We ran HSE06 on radium thallium tantalum oxide (Ra$_{2}$TlTaO$_{6}$) (space group Fm$\bar{3}$m) and found that its CBM effective mass is 0.34 m_e.

When a substitutional iron impurity at the ruthenium site in RuCo$_{2}$Ni intermetallic (space group P$\bar{6}$m2) (1 in 9) is calculated with r2SCAN (remark: doubtful), the net spin magnetisation per cell is 43.36 Bohr magnetons.

We ran r2SCAN+rVV10 on manganese iridium selenide (Mn$_{3}$Ir$_{2}$Se$_{8}$) (space group C2/m) (remark: not the ground state; doubtful: it includes the strain energy of another functional's geometry) and found that its formation enthalpy is -0.5 eV/atom.

When a substitutional gallium impurity at the lithium site in lithium barium niobium oxide (Li$_{3}$BaNb$_{4}$O$_{12}$) (space group Im$\bar{3}$) (1 in 6) is calculated with r2SCAN, the D(E) averaged from about 0.4 eV below to about 0.4 eV above E$_{F}$ is 0.143 states/eV per atom.

We ran HSE06 on the (100) surface of LaRhNiSnAs (space group P4/nmm) (12.8 Å film) and found that its workfunction is 3.9 eV.

When gadolinium cobalt lead silicide (GdCoPbSi$_{2}$) (space group Fmm2) is calculated with PBEsol, the V/N is 18 Å3/atom.

We ran HSE06 on the (100) surface of Na3TaS4 (space group I-42m) (9.2 Å film) and found that its mean NN distance is 2.411 Å, its film thickness (nucleus to nucleus) is 9.104 Å and its separation of the closest pair of atoms is 2.234 Å.

We ran PBEsol on ZrAg$_{2}$In intermetallic (space group P4mm) and found that its formation enthalpy is -0.1 eV/atom.

We ran HLE16 on thallium zinc fluoride (Tl$_{2}$ZnF$_{4}$) (space group I4/mmm) and found that its orientationally averaged effective hole mass (harmonic average) is 1.720 m_e.

When neutral interstitial fluorine in double perovskite Bi$_{2}$MnNiO$_{6}$ (space group P2$_{1}$/c) (40-atom cell) is calculated with optPBE-vdW, the net spin magnetisation per cell is 19 Bohr magnetons and the maximum spin magnetic moment on a single atom is 2.755 Bohr magnetons.

We ran r2SCAN+SOC on a substitutional lanthanum impurity at the calcium site in CaAl$_{4}$ intermetallic (space group I4/mmm) (1 in 9) and found that its substitutional energy is -0.8 eV.

When a (10$\bar{1}$0) surface slab of Na$_{3}$Sr$_{3}$Sb$_{2}$Bi (about 14 Å thick (on the ordered crystal's own axes), with Ba for the outermost Sr) is calculated with PBEsol, the conduction band minimum below the vacuum level is 2.0 eV.

When RbAgH2Br4 (space group I222) is calculated with PET-MAD-S 1.6+D3(BJ) (machine-learned potential), the bulk modulus B$_{0}$ is 15 GPa.

We ran PBEsol on a substitutional tin impurity at the tantalum site (site 2 of 2) in tritantalum pentanitride (Ta$_{3}$N$_{5}$) (space group Cmcm) (8.33% Sn) and found that its computed max. energy gap near E$_{F}$ is 1.392 eV and its computed E$_{LUMO}$ − E$_{HOMO}$ is 0.000 eV.

When scandium aluminum silicide (ScAl$_{2}$Si) (space group P4/mmm) is calculated with LDA, the D(E) averaged from about 0.4 eV below to about 0.4 eV above E$_{F}$ is 0.408 states/eV per atom.

We ran optB86b-vdW on lanthanum nickel silicide (LaNi$_{4}$Si) (space group Cmmm) and found that its D(E) averaged from about 0.4 eV below to about 0.4 eV above E$_{F}$ is 0.615 states/eV per atom.

When a substitutional platinum impurity at the germanium site in spinel magnesium orthogermanate (1 in 8) is calculated with MS-B86bl, the net spin magnetisation per cell is 2 Bohr magnetons and the maximum spin magnetic moment on a single atom is 1.063 Bohr magnetons.

When strontium tin oxide (Sr$_{2}$Sn$_{3}$O$_{8}$) (space group C2/m) is calculated with SevenNet-l3i5 (machine-learned potential), the lowest optical-branch frequency at the BZ center (negative for an imaginary mode) is 105.0 1/cm.

When Bi substituting for Sn (site 1 of 2) in ZrSnS4 (space group P1) (1 in 4) is calculated with r2SCAN+D3(BJ), the substitutional energy is 1.1 eV.

We ran vdW-DF2 on ZnAl2SeTe3 (space group P1) and found that its V/N is 33 Å3/atom.

When the (11$\bar{2}$0) facet of potassium bisulfide (KHS) (space group R3m) (7.4 Å film) is calculated with HSE06, the IP is 5.4 eV.

When a neutral scandium vacancy (3-fold site) in Sc$_{5}$Ir$_{3}$ intermetallic (space group P6$_{3}$/mcm) (32-atom cell, Sc-rich) is calculated with MACE-MPA-0 (machine-learned potential), the formation energy is 3.1 eV.

When a substitutional nickel impurity at the palladium site in PtPdCu$_{6}$ intermetallic (space group P4/mmm) (1 in 4) is calculated with PET-OMat-S (machine-learned potential), the substitutional energy is 0.6 eV.

We ran PBEsol on the (0 0 1) facet of sodium molybdenum fluoride (NaMoF$_{6}$) (space group Fm$\bar{3}$m) (12.5 Å film) and found that its D(E) averaged from about 0.2 eV below to about 0.2 eV above E$_{F}$ is 0.932 states/eV per atom, its spin polarization near the Fermi level is 99.95 % and its maximum spin magnetic moment on a single atom is 0.893 Bohr magnetons.

We ran PBEsol on platinum nickel silicide (PtNiSi) (space group P4/nmm) and found that its V/N is 13 Å3/atom.

When the (10-10) surface of Pd5Sn (space group R32) (4.2 Å film) is calculated with SevenNet-l3i5 (machine-learned potential), the surface energy σ is 1.4 J m-2.

When a neutral bismuth vacancy (6-fold site) in Ba$_{3}$Sc$_{2}$Bi$_{4}$ intermetallic (space group C2/m) (27-atom cell, from the pure elements) is calculated with N12 (remark: doubtful: it includes the strain energy of another functional's geometry), the formation energy is 1.7 eV.

We ran r2SCAN on the (1 0 0) facet of tungsten titanium vanadium oxide (W$_{2}$TiVO$_{8}$) (space group Imm2) (10.1 Å film) and found that its D(E) averaged from about 0.2 eV below to about 0.2 eV above E$_{F}$ is 0.254 states/eV per atom, its spin polarization near the Fermi level is -10.75 % and its maximum spin magnetic moment on a single atom is 1.359 Bohr magnetons.

We ran r2SCAN on tin silicide (SnSi$_{3}$) (space group Cm) and found that its polycrystalline transverse sound velocity is 3.466 km/s and its Debye temperature Θ$_{D}$ from the average sound velocity is 389.5 K.

We ran LDA on the (0 0 1) facet of Ni$_{8}$Al intermetallic (space group I4/mmm) (3.5 Å film) and found that its workfunction is 4.9 eV.

When the (1 1 0) facet of Au$_{4}$Ag$_{4}$Sn intermetallic (space group I4/mmm) (12.6 Å film) is calculated with r2SCAN, the mean NN distance is 2.876 Å, the film thickness (nucleus to nucleus) is 10.61 Å and the separation of the closest pair of atoms is 2.838 Å.

We ran N12 on a neutral Li interstitial (Liᵢ) in trigonal CsRbHgF₆ (space group P3m1) (27-atom cell, μi = μi(pure element)) (remark: doubtful: it includes the strain energy of another functional's geometry) and found that its formation energy is -5.3 eV.